{"formula": "attack by OH⁻(aq) on the SiON model cluster Si(NH2)(OH)2-OSiH3 with rupture of the Si–O bond", "case": "3 added explicit waters, c(etchant) = 1 mol/L, along the associative path", "xc": "ωB97M-V/C-PCM//B3LYP-D4", "remark": "this method missed its lab check", "Gibbs energy barrier at 25 °C (largest rise from the reactants or any minimum reached first) [kJ/mol]": 43.4, "log10 of the Eyring rate per bond in s⁻¹ (25 °C, 1 mol/L of etchant)": 5.2}
{"formula": "the aqueous cleavage of the Ge-Si bond of GeH2(SiH3)-SiH3 (a cluster model of SiGe) by water (helped by H3PO4)", "case": "3 further explicit waters, etchant at 1 mol/L, direct path with no adduct", "xc": "ωB97M-V/SMD//B3LYP-D4", "remark": "this method missed its lab check; ωB97M-V's barriers for Ge and SiGe are far above those from measured etch rates", "Gibbs energy barrier at 25 °C (largest rise from the reactants or any minimum reached first) [kJ/mol]": 207.1, "log10 of the Eyring rate per bond in s⁻¹ (25 °C, 1 mol/L of etchant)": -23.5, "log10 of the second-order Eyring rate constant per bond in L mol⁻¹ s⁻¹ (25 °C, dilute limit)": -23.5}
{"formula": "the aqueous cleavage of the Si-Si bond of Si(SiH3)2(OH)-SiH3 (a cluster model of silicon) by F⁻", "case": "no further explicit waters, etchant at 1 mol/L, associative path", "xc": "ωB97M-V/C-PCM//B3LYP-D4", "remark": "this method missed its lab check; with so few waters the separated reactants lie too high, so the etchant seems too reactive", "Gibbs energy barrier at 25 °C (largest rise from the reactants or any minimum reached first) [kJ/mol]": 26.9, "log10 of the Eyring rate per bond in s⁻¹ (25 °C, 1 mol/L of etchant)": 8.1}
{"formula": "aqueous cleavage of the Si-O bond of SiF2-O in the ring SiF2O(SiH2O) (a cluster model of strained SiO2) by F⁻", "case": "with 3 extra explicit water molecules and 1 M etchant, via an associative route other than the lowest route identified", "xc": "LC-ωPBE-D3(BJ)/SMD//B3LYP-D4", "remark": "this method missed its lab check; rough, as a constrained structure stands in for a saddle", "Gibbs energy barrier at 25 °C (largest rise from the reactants or any minimum reached first) [kJ/mol]": 48.3}
{"formula": "the aqueous cleavage of the Si-O bond of Si(OH)3-OAl(OH)2(H2O) (a cluster model of a silicate of Al) by water (helped by H3PO4)", "case": "3 further explicit waters, etchant at 1 mol/L, associative path", "xc": "ωB97M-V/SMD//B3LYP-D4", "remark": "this method missed its lab check; the metal has fewer neighbors than in many solids, so may react far more easily than its film; the metal may hold too few waters; forms with a further bridge, which can be much lower, were left out", "Gibbs energy barrier at 25 °C (largest rise from the reactants or any minimum reached first) [kJ/mol]": 74.1, "log10 of the Eyring rate per bond in s⁻¹ (25 °C, 1 mol/L of etchant)": -0.2}
{"formula": "breaking of the Si-O bond in a cluster model of SiO2, Si(OSiH3)2F-OSiH3, on reaction with H2F3⁻ in the aqueous phase", "case": "3 added explicit waters, c(etchant) = 1 mol/L, along the associative path", "xc": "ωB97M-V/C-PCM//B3LYP-D4", "remark": "this method missed its lab check", "Gibbs energy barrier at 25 °C (largest rise from the reactants or any minimum reached first) [kJ/mol]": 58.8, "log10 of the Eyring rate per bond in s⁻¹ (25 °C, 1 mol/L of etchant)": 2.5}
{"formula": "the aqueous cleavage of the In-N bond of In(OH)2(H2O)-NHIn(OH)2(H2O) (a cluster model of InN) by HF", "case": "3 further explicit waters, etchant at 1 mol/L, a path on which the metal first binds the new group", "xc": "r²SCAN-D4/SMD//B3LYP-D4", "remark": "this method missed its lab check; the metal has fewer neighbors than in many solids, so may react far more easily than its film; the metal may hold too few waters; ωB97M-V's barriers on metals are below measured ones; forms with a further bridge, which can be much lower, were left out", "Gibbs energy barrier at 25 °C (largest rise from the reactants or any minimum reached first) [kJ/mol]": 73.1, "log10 of the Eyring rate per bond in s⁻¹ (25 °C, 1 mol/L of etchant)": 0.0}
{"formula": "the aqueous cleavage of the Si-O bond of SiF3-OAs(OH)2 (a cluster model of arsenic-doped oxide) by HF", "case": "3 further explicit waters, etchant at 1 mol/L, associative path", "xc": "r²SCAN-D4/SMD//B3LYP-D4", "remark": "this method missed its lab check", "Gibbs energy barrier at 25 °C (largest rise from the reactants or any minimum reached first) [kJ/mol]": 33.6, "log10 of the Eyring rate per bond in s⁻¹ (25 °C, 1 mol/L of etchant)": 6.9}